Simulation summary

[PBEsol] Cd5S2Se3TeZn in Pm, monoclinic: average nearest-neighbor distance around Te (CN = 4) = 2.748 angstrom, average nearest-neighbor distance around S (CN = 4) = 2.519 angstrom
[HSE06] O5SnTe in C2/c, monoclinic (remark: doubtful: two programs disagree under PBEsol): average nearest-neighbor distance around Te (CN = 4) = 1.808 angstrom